First-principles data

Calculations on LaPd₈Cu₄ (space group I4/mmm) with DFT-r2SCAN yield an average Bader volume of La of 19.4 Å3, an average Bader volume of Pd of 16.6 Å3 and an average Bader volume of Cu of 11.5 Å3.
Calculations on C₁₂H₁₆N₆O₆ (space group P2₁/c) with r2SCAN+rVV10 yield an average Bader volume of C of 7.9 Å3, an average Bader volume of H of 6.0 Å3, an average Bader volume of O of 15.5 Å3 and an average Bader volume of N of 11.0 Å3.
With r2SCAN+rVV10, we obtain for Ba₄AsOTe (space group Cmcm) an average Bader volume of Ba of 29.9 Å3, an average Bader volume of As of 49.2 Å3, an average Bader volume of O of 16.3 Å3 and an average Bader volume of Te of 52.5 Å3.
With DFT-r2SCAN, we obtain for Bi₂ZnF₁₁ (space group Ibam) an average Bader volume of Bi of 12.8 Å3, an average Bader volume of Zn of 9.2 Å3 and an average Bader volume of F of 14.9 Å3.
With DFT-r2SCAN, we obtain for BaCa₃Ag₂ (space group C2/m) an average Bader volume of Ba of 33.0 Å3, an average Bader volume of Ca of 24.5 Å3 and an average Bader volume of Ag of 52.4 Å3.
Calculations on Mg₃₀CoMnO₃₂ (space group P4/mmm) with r2SCAN+U yield an average Bader volume of Mg of 4.5 Å3, an average Bader volume of Co of 8.8 Å3, an average Bader volume of Mn of 8.9 Å3 and an average Bader volume of O of 14.0 Å3.
Calculations on LaAgSi (space group Immm) with DFT-r2SCAN yield an average Bader volume of La of 22.9 Å3, an average Bader volume of Ag of 23.7 Å3 and an average Bader volume of Si of 24.3 Å3.
With DFT-r2SCAN, we obtain for Mg2SnN (space group R-3m) an average Bader volume of Mg of 5.7 Å3, an average Bader volume of Sn of 35.0 Å3 and an average Bader volume of N of 20.9 Å3.
Calculations on Sc6GeP2S3 (space group C2/m) with DFT-r2SCAN yield an average Bader volume of Sc of 10.8 Å3, an average Bader volume of Ge of 28.4 Å3, an average Bader volume of P of 26.9 Å3 and an average Bader volume of S of 25.8 Å3.
With DFT-r2SCAN, we obtain for Mg₃NiIn (space group C2/m) an average Bader volume of Mg of 9.5 Å3, an average Bader volume of Ni of 39.0 Å3 and an average Bader volume of In of 38.2 Å3.
Calculations on Ba₆InSn₂ (space group Immm) with DFT-r2SCAN yield an average Bader volume of Ba of 38.6 Å3, an average Bader volume of In of 72.3 Å3 and an average Bader volume of Sn of 52.4 Å3.
With DFT-r2SCAN, we obtain for KNa₂AlO₃ (space group Pnma) an average Bader volume of K of 19.0 Å3, an average Bader volume of Na of 8.6 Å3, an average Bader volume of Al of 3.5 Å3 and an average Bader volume of O of 19.0 Å3.
With DFT-r2SCAN, we obtain for Hf₂BiAs (space group P6₃/mmc) an average Bader volume of Hf of 15.4 Å3, an average Bader volume of Bi of 33.1 Å3 and an average Bader volume of As of 25.7 Å3.
Calculations on Au₉Zn₄ (space group I4/m) with DFT-r2SCAN yield an average Bader volume of Au of 18.8 Å3 and an average Bader volume of Zn of 11.2 Å3.
Calculations on Co₂PdPtSi₂ (space group P4mm) with DFT-r2SCAN yield an average Bader volume of Co of 10.8 Å3, an average Bader volume of Pd of 15.7 Å3, an average Bader volume of Pt of 18.6 Å3 and an average Bader volume of Si of 9.6 Å3.
Calculations on NaPuO₂ (space group C2/c) with r2SCAN+U yield an average Bader volume of Na of 8.7 Å3, an average Bader volume of Pu of 18.7 Å3 and an average Bader volume of O of 16.5 Å3.
With DFT-r2SCAN, we obtain for Hf4IrCu (space group P4/mmm) an average Bader volume of Hf of 17.1 Å3, an average Bader volume of Ir of 23.6 Å3 and an average Bader volume of Cu of 19.0 Å3.
With DFT-r2SCAN, we obtain for Sr3CaCu (space group Pm-3m) an average Bader volume of Sr of 31.2 Å3, an average Bader volume of Ca of 76.8 Å3 and an average Bader volume of Cu of 55.0 Å3.
With DFT-r2SCAN, we obtain for Sr₂Zn₃In₅ (space group P4̄m2) an average Bader volume of Sr of 21.0 Å3, an average Bader volume of Zn of 21.7 Å3 and an average Bader volume of In of 28.7 Å3.
With DFT-r2SCAN, we obtain for ErO(OH) (space group P21/m) an average Bader volume of Er of 12.6 Å3, an average Bader volume of O of 13.7 Å3 and an average Bader volume of H of 2.4 Å3.
With DFT-r2SCAN, we obtain for Ca₂Cu (space group C2/m) an average Bader volume of Ca of 23.4 Å3 and an average Bader volume of Cu of 42.9 Å3.
Calculations on Ba₂RhIr₃Sb₄ (space group P4̄m2) with DFT-r2SCAN yield an average Bader volume of Ba of 24.2 Å3, an average Bader volume of Rh of 21.2 Å3, an average Bader volume of Ir of 24.7 Å3 and an average Bader volume of Sb of 21.9 Å3.
Calculations on Sr₂Mg₃Pd₂ (space group C2/m) with DFT-r2SCAN yield an average Bader volume of Sr of 22.2 Å3, an average Bader volume of Mg of 14.1 Å3 and an average Bader volume of Pd of 45.0 Å3.
Calculations on Ba₂PtZn₆ (space group P3̄m1) with DFT-r2SCAN yield an average Bader volume of Ba of 26.9 Å3, an average Bader volume of Pt of 27.6 Å3 and an average Bader volume of Zn of 20.4 Å3.
With r2SCAN+U, we obtain for Rb2KPuF6 (space group P21/c) an average Bader volume of Rb of 27.3 Å3, an average Bader volume of K of 19.5 Å3, an average Bader volume of Pu of 19.1 Å3 and an average Bader volume of F of 18.8 Å3.
With r2SCAN+rVV10, we obtain for CaLa₂Te₄ (space group I4̄2d) an average Bader volume of Ca of 15.0 Å3, an average Bader volume of La of 23.0 Å3 and an average Bader volume of Te of 40.8 Å3.
Calculations on Rb₂SnH₄ (space group P2₁/m) with DFT-r2SCAN yield an average Bader volume of Rb of 30.8 Å3, an average Bader volume of Sn of 33.6 Å3 and an average Bader volume of H of 15.9 Å3.
With DFT-r2SCAN, we obtain for FrRa2Nb3O10 (space group P4/mmm) an average Bader volume of Fr of 37.6 Å3, an average Bader volume of Ra of 23.6 Å3, an average Bader volume of Nb of 9.7 Å3 and an average Bader volume of O of 14.6 Å3.
With DFT-r2SCAN, we obtain for C14 Laves phase KAu₂ an average Bader volume of K of 18.2 Å3 and an average Bader volume of Au of 25.1 Å3.
With DFT-r2SCAN, we obtain for Sr2RhSi (space group Amm2) an average Bader volume of Sr of 22.1 Å3, an average Bader volume of Rh of 36.5 Å3 and an average Bader volume of Si of 30.7 Å3.
With r2SCAN+U, we obtain for CsCaPuBr₆ (space group P3̄1c) an average Bader volume of Cs of 41.2 Å3, an average Bader volume of Ca of 13.9 Å3, an average Bader volume of Pu of 21.7 Å3 and an average Bader volume of Br of 43.9 Å3.
With DFT-r2SCAN, we obtain for Y₂AgAu₃Al₄ (space group P4̄m2) an average Bader volume of Y of 16.6 Å3, an average Bader volume of Ag of 24.1 Å3, an average Bader volume of Au of 33.9 Å3 and an average Bader volume of Al of 9.0 Å3.